Relaxed structures from a DFT study of B on Be's site next to F on O's site in BeO (P63mc)

They can include metastable forms, forms that only their symmetry keeps from distorting, and reference structures, such as a clean host or a free molecule. Many lattices were held, and may come from another functional. Learned potentials proposed many of the starting structures, and made any amorphous part.

A supercell with the defect (1 B, 51 Be, 1 F and 51 O atoms, charge -1, net moment 1 μB), relaxed in r2SCAN:
104
Lattice="2.6907 -9.321 0 -9.4176 2.3303 0 0 -4.6605 -8.7411" pbc="T T T"
Be -4.065 -10.088 -8.735
Be -1.436 -10.059 -8.658
Be -2.721 -7.735 -8.712
Be -0.022 -7.743 -8.694
O -0.005 -12.427 -7.093
O -6.742 -10.086 -7.11
O -4.045 -10.089 -7.091
O 1.327 -10.102 -7.102
O -5.395 -7.766 -7.101
O -0.011 -7.754 -7.057
O -2.714 -7.749 -7.064
O -6.719 -5.444 -7.107
O -4.037 -5.434 -7.089
O -1.347 -5.432 -7.084
O -8.073 -3.102 -7.092
O -5.371 -3.101 -7.1
O -1.376 -10.086 -7.04
Be -6.742 -8.535 -6.566
Be 1.346 -8.545 -6.562
Be -5.381 -6.214 -6.564
Be -6.703 -3.899 -6.6
Be -4.029 -3.882 -6.555
Be -1.351 -3.882 -6.551
Be -8.081 -1.53 -6.578
Be -2.709 -10.878 -6.531
Be -0.01 -10.876 -6.545
Be -4.049 -8.538 -6.543
Be -1.365 -8.531 -6.524
Be -2.694 -6.205 -6.539
Be -0.004 -6.209 -6.541
O -6.675 -3.918 -4.988
O -8.071 -1.532 -4.955
O 0.01 -10.883 -4.898
O -1.361 -8.55 -4.905
O 1.366 -8.554 -4.929
O -6.724 -8.535 -4.928
O -4.04 -8.539 -4.908
O -5.364 -6.22 -4.914
O -2.675 -6.215 -4.895
O 0.034 -6.207 -4.883
O -4.006 -3.893 -4.906
O -1.328 -3.9 -4.896
O -5.382 -1.573 -4.899
Be -8.007 -3.098 -4.542
Be -1.342 -10.106 -4.353
Be 1.353 -10.095 -4.361
Be -5.376 -7.77 -4.37
Be -2.689 -7.775 -4.352
Be -6.718 -5.448 -4.401
Be -4.021 -5.443 -4.363
Be -5.343 -3.121 -4.37
Be 0.013 -3.092 -4.38
Be 0.009 -7.791 -4.318
Be -1.317 -5.466 -4.332
Be -2.659 -3.119 -4.34
Be -6.72 -0.773 -4.319
F -7.507 -2.916 -3.059
O -0.013 -7.971 -2.785
O 0.008 -3.028 -2.766
O 1.376 -10.113 -2.718
O -5.373 -7.752 -2.723
O -2.697 -7.777 -2.713
O -4.039 -5.452 -2.714
O -1.438 -5.51 -2.677
O -6.721 -5.426 -2.745
O -5.269 -3.141 -2.714
O -2.638 -3.127 -2.699
O -4.025 -0.828 -2.72
O -6.643 -0.725 -2.732
Be -4.03 -8.578 -2.196
Be -1.323 -8.565 -2.216
Be 1.302 -8.528 -2.212
Be -2.734 -6.265 -2.159
Be -5.386 -6.217 -2.198
Be -6.603 -3.918 -2.202
Be -3.967 -3.891 -2.176
Be -2.669 -1.566 -2.193
Be -5.383 -1.546 -2.205
Be 0.017 -1.538 -2.194
Be -1.233 -3.93 -2.112
Be -8.474 -1.801 -2.037
B -0.117 -5.605 -1.884
O -6.759 -3.863 -0.573
O -1.37 -8.553 -0.537
O 1.322 -8.525 -0.539
O -5.409 -6.199 -0.538
O -2.738 -6.206 -0.507
O -0.146 -6.198 -0.454
O -4.048 -3.878 -0.518
O -5.387 -1.555 -0.535
O -8.08 -1.512 -0.465
O -2.7 -1.537 -0.526
O -0.01 -1.54 -0.524
O -6.738 0.792 -0.526
O -1.397 -3.839 -0.44
Be -2.7 -7.765 -0.006
Be -0.043 -7.774 -0.031
Be -6.762 -5.425 -0.019
Be 1.297 -5.414 -0.025
Be -5.396 -3.093 -0.011
Be -6.73 -0.767 -0.024
Be -4.049 -0.772 -0.01
Be -1.356 -0.761 -0.005
Be -8.082 1.559 -0.007

A supercell with the defect (1 B, 51 Be, 1 F and 51 O atoms, charge -1, net moment 1 μB), relaxed in HSE06:
104
Lattice="2.6907 -9.321 0 -9.4176 2.3303 0 0 -4.6605 -8.7411" pbc="T T T"
Be -4.066 -10.087 -8.735
Be -1.438 -10.057 -8.658
Be -2.724 -7.734 -8.71
Be -0.023 -7.743 -8.694
O -0.004 -12.426 -7.094
O -6.742 -10.086 -7.11
O -4.045 -10.088 -7.091
O 1.327 -10.102 -7.103
O -5.395 -7.766 -7.101
O -0.011 -7.754 -7.057
O -2.714 -7.748 -7.063
O -6.719 -5.444 -7.107
O -4.036 -5.433 -7.088
O -1.346 -5.431 -7.084
O -8.073 -3.101 -7.093
O -5.371 -3.101 -7.101
O -1.375 -10.086 -7.04
Be -6.741 -8.535 -6.567
Be 1.346 -8.545 -6.563
Be -5.381 -6.214 -6.564
Be -6.703 -3.898 -6.601
Be -4.029 -3.882 -6.556
Be -1.351 -3.881 -6.551
Be -8.081 -1.531 -6.578
Be -2.709 -10.877 -6.532
Be -0.01 -10.875 -6.545
Be -4.05 -8.538 -6.543
Be -1.365 -8.53 -6.525
Be -2.693 -6.204 -6.539
Be -0.003 -6.209 -6.54
O -6.673 -3.918 -4.989
O -8.07 -1.531 -4.956
O 0.011 -10.884 -4.899
O -1.36 -8.551 -4.906
O 1.366 -8.555 -4.93
O -6.724 -8.535 -4.928
O -4.039 -8.539 -4.909
O -5.364 -6.22 -4.914
O -2.674 -6.214 -4.893
O 0.034 -6.208 -4.885
O -4.006 -3.893 -4.907
O -1.328 -3.901 -4.896
O -5.381 -1.573 -4.901
Be -8.004 -3.098 -4.541
Be -1.341 -10.107 -4.354
Be 1.353 -10.095 -4.361
Be -5.375 -7.771 -4.37
Be -2.689 -7.775 -4.352
Be -6.717 -5.449 -4.401
Be -4.02 -5.443 -4.363
Be -5.344 -3.121 -4.371
Be 0.014 -3.092 -4.38
Be 0.009 -7.794 -4.322
Be -1.315 -5.466 -4.331
Be -2.659 -3.119 -4.34
Be -6.718 -0.772 -4.322
F -7.515 -2.923 -3.059
O -0.012 -7.97 -2.786
O 0.006 -3.028 -2.765
O 1.376 -10.113 -2.718
O -5.372 -7.752 -2.723
O -2.696 -7.777 -2.712
O -4.038 -5.451 -2.714
O -1.431 -5.512 -2.671
O -6.719 -5.428 -2.746
O -5.271 -3.14 -2.715
O -2.639 -3.127 -2.698
O -4.023 -0.828 -2.72
O -6.64 -0.724 -2.735
Be -4.028 -8.576 -2.196
Be -1.323 -8.568 -2.217
Be 1.304 -8.531 -2.213
Be -2.733 -6.265 -2.158
Be -5.385 -6.216 -2.198
Be -6.607 -3.916 -2.204
Be -3.968 -3.891 -2.175
Be -2.668 -1.567 -2.192
Be -5.381 -1.546 -2.206
Be 0.017 -1.537 -2.194
Be -1.23 -3.93 -2.107
Be -8.482 -1.798 -2.03
B -0.127 -5.599 -1.873
O -6.759 -3.864 -0.572
O -1.37 -8.554 -0.538
O 1.322 -8.525 -0.539
O -5.409 -6.2 -0.538
O -2.738 -6.206 -0.507
O -0.149 -6.196 -0.46
O -4.049 -3.878 -0.518
O -5.387 -1.555 -0.535
O -8.081 -1.512 -0.464
O -2.7 -1.537 -0.526
O -0.01 -1.539 -0.524
O -6.737 0.792 -0.527
O -1.4 -3.837 -0.436
Be -2.7 -7.765 -0.006
Be -0.043 -7.774 -0.03
Be -6.761 -5.425 -0.019
Be 1.296 -5.414 -0.026
Be -5.397 -3.094 -0.011
Be -6.729 -0.767 -0.023
Be -4.049 -0.772 -0.01
Be -1.356 -0.76 -0.005
Be -8.082 1.56 -0.007

A supercell with the defect (1 B, 51 Be, 1 F and 51 O atoms, charge -1, net moment 1 μB), relaxed in PBEsol:
104
Lattice="2.6907 -9.321 0 -9.4176 2.3303 0 0 -4.6605 -8.7411" pbc="T T T"
Be -4.065 -10.087 -8.735
Be -1.439 -10.056 -8.659
Be -2.725 -7.733 -8.709
Be -0.021 -7.744 -8.697
O -0.005 -12.425 -7.096
O -6.743 -10.086 -7.111
O -4.044 -10.088 -7.092
O 1.325 -10.102 -7.108
O -5.394 -7.767 -7.1
O -0.012 -7.754 -7.059
O -2.715 -7.748 -7.062
O -6.718 -5.445 -7.107
O -4.036 -5.433 -7.088
O -1.347 -5.431 -7.086
O -8.073 -3.101 -7.094
O -5.37 -3.099 -7.101
O -1.376 -10.086 -7.039
Be -6.744 -8.533 -6.568
Be 1.345 -8.546 -6.567
Be -5.38 -6.214 -6.562
Be -6.703 -3.899 -6.605
Be -4.03 -3.881 -6.554
Be -1.352 -3.881 -6.551
Be -8.082 -1.529 -6.582
Be -2.71 -10.877 -6.529
Be -0.011 -10.874 -6.546
Be -4.05 -8.539 -6.542
Be -1.365 -8.529 -6.526
Be -2.694 -6.203 -6.537
Be -0.005 -6.209 -6.544
O -6.672 -3.921 -4.992
O -8.073 -1.528 -4.961
O 0.009 -10.884 -4.898
O 1.363 -8.553 -4.93
O -6.727 -8.532 -4.929
O -4.04 -8.542 -4.905
O -1.36 -8.55 -4.904
O -5.363 -6.221 -4.913
O -2.674 -6.215 -4.892
O 0.032 -6.21 -4.89
O -4.007 -3.892 -4.906
O -1.329 -3.902 -4.897
O -5.385 -1.572 -4.896
Be -8.008 -3.1 -4.555
Be -1.344 -10.106 -4.352
Be 1.35 -10.093 -4.361
Be -5.378 -7.771 -4.369
Be -2.69 -7.776 -4.35
Be -6.718 -5.449 -4.401
Be -4.02 -5.443 -4.362
Be -5.348 -3.122 -4.367
Be 0.011 -3.091 -4.383
Be 0.007 -7.79 -4.323
Be -1.313 -5.466 -4.331
Be -2.659 -3.119 -4.338
Be -6.725 -0.775 -4.319
F -7.511 -2.917 -3.074
O -0.016 -7.95 -2.778
O 0.009 -3.025 -2.769
O 1.372 -10.108 -2.717
O -5.373 -7.751 -2.721
O -2.7 -7.783 -2.711
O -4.033 -5.451 -2.714
O -1.415 -5.524 -2.675
O -6.72 -5.429 -2.746
O -5.272 -3.141 -2.711
O -2.633 -3.13 -2.696
O -4.028 -0.827 -2.718
O -6.663 -0.736 -2.721
Be -4.035 -8.577 -2.19
Be -1.327 -8.567 -2.212
Be 1.305 -8.525 -2.211
Be -2.73 -6.267 -2.158
Be -5.385 -6.214 -2.196
Be -6.617 -3.918 -2.199
Be -3.964 -3.893 -2.173
Be -5.387 -1.552 -2.201
Be -2.669 -1.567 -2.191
Be 0.016 -1.534 -2.192
Be -1.217 -3.933 -2.107
Be -8.451 -1.789 -2.04
B -0.107 -5.606 -1.873
O -6.756 -3.865 -0.568
O -1.372 -8.555 -0.538
O 1.322 -8.525 -0.54
O -5.408 -6.199 -0.538
O -2.736 -6.205 -0.509
O -0.149 -6.202 -0.461
O -4.047 -3.878 -0.518
O -5.387 -1.556 -0.534
O -8.077 -1.505 -0.461
O -2.7 -1.537 -0.526
O -0.011 -1.538 -0.526
O -6.737 0.794 -0.525
O -1.398 -3.838 -0.438
Be -2.699 -7.763 -0.005
Be -0.043 -7.778 -0.028
Be -6.761 -5.424 -0.018
Be 1.295 -5.414 -0.039
Be -5.397 -3.095 -0.009
Be -6.726 -0.764 -0.02
Be -4.049 -0.773 -0.008
Be -1.357 -0.76 -0.005
Be -8.083 1.561 -0.007

A supercell with the defect (1 B, 51 Be, 1 F and 51 O atoms, charge -1, net moment 1 μB), relaxed in RPBE:
104
Lattice="2.6907 -9.321 0 -9.4176 2.3303 0 0 -4.6605 -8.7411" pbc="T T T"
Be -4.065 -10.087 -8.736
Be -1.437 -10.055 -8.66
Be -2.726 -7.732 -8.709
Be -0.021 -7.744 -8.697
O -0.004 -12.426 -7.095
O -6.743 -10.086 -7.111
O -4.044 -10.088 -7.092
O 1.326 -10.101 -7.107
O -5.395 -7.767 -7.101
O -0.011 -7.754 -7.058
O -2.715 -7.748 -7.062
O -6.718 -5.445 -7.107
O -4.037 -5.433 -7.089
O -1.347 -5.431 -7.086
O -8.073 -3.101 -7.094
O -5.369 -3.099 -7.101
O -1.375 -10.085 -7.038
Be -6.744 -8.533 -6.568
Be 1.345 -8.546 -6.566
Be -5.38 -6.215 -6.562
Be -6.702 -3.898 -6.606
Be -4.029 -3.881 -6.554
Be -1.351 -3.881 -6.551
Be -8.082 -1.53 -6.582
Be -2.71 -10.876 -6.53
Be -0.01 -10.875 -6.546
Be -4.05 -8.539 -6.542
Be -1.365 -8.529 -6.526
Be -2.694 -6.203 -6.538
Be -0.005 -6.209 -6.543
O -6.67 -3.921 -4.993
O -8.072 -1.53 -4.959
O 0.009 -10.885 -4.898
O 1.363 -8.552 -4.929
O -6.726 -8.532 -4.929
O -4.04 -8.543 -4.905
O -1.358 -8.549 -4.903
O -5.363 -6.222 -4.914
O -2.674 -6.215 -4.894
O 0.033 -6.21 -4.888
O -4.005 -3.892 -4.906
O -1.328 -3.902 -4.898
O -5.384 -1.572 -4.896
Be -8.007 -3.101 -4.557
Be -1.343 -10.105 -4.353
Be 1.35 -10.093 -4.361
Be -5.377 -7.771 -4.369
Be -2.69 -7.777 -4.351
Be -6.717 -5.449 -4.401
Be -4.02 -5.443 -4.363
Be -5.346 -3.122 -4.369
Be 0.012 -3.091 -4.383
Be 0.009 -7.787 -4.32
Be -1.314 -5.466 -4.334
Be -2.658 -3.119 -4.337
Be -6.725 -0.776 -4.318
F -7.527 -2.936 -3.066
O -0.012 -7.938 -2.774
O 0.011 -3.023 -2.77
O 1.372 -10.107 -2.717
O -5.372 -7.751 -2.721
O -2.7 -7.784 -2.711
O -4.035 -5.451 -2.714
O -1.421 -5.525 -2.683
O -6.72 -5.43 -2.745
O -5.271 -3.14 -2.712
O -2.631 -3.131 -2.696
O -4.026 -0.824 -2.718
O -6.667 -0.74 -2.721
Be -4.035 -8.579 -2.192
Be -1.324 -8.563 -2.214
Be 1.305 -8.524 -2.211
Be -2.731 -6.268 -2.159
Be -5.385 -6.215 -2.197
Be -6.61 -3.921 -2.199
Be -3.963 -3.893 -2.174
Be -5.387 -1.55 -2.202
Be -2.668 -1.568 -2.192
Be 0.015 -1.534 -2.192
Be -1.212 -3.937 -2.105
Be -8.462 -1.791 -2.036
B -0.113 -5.596 -1.871
O -6.759 -3.864 -0.571
O -1.371 -8.554 -0.538
O 1.323 -8.525 -0.54
O -5.408 -6.199 -0.538
O -2.736 -6.205 -0.51
O -0.146 -6.205 -0.457
O -4.049 -3.877 -0.518
O -5.387 -1.556 -0.535
O -8.076 -1.506 -0.462
O -2.7 -1.536 -0.527
O -0.011 -1.539 -0.527
O -6.737 0.794 -0.526
O -1.4 -3.836 -0.435
Be -2.698 -7.763 -0.007
Be -0.041 -7.779 -0.028
Be -6.761 -5.424 -0.018
Be 1.294 -5.414 -0.038
Be -5.398 -3.095 -0.01
Be -6.725 -0.764 -0.021
Be -4.049 -0.772 -0.009
Be -1.356 -0.76 -0.005
Be -8.083 1.561 -0.007
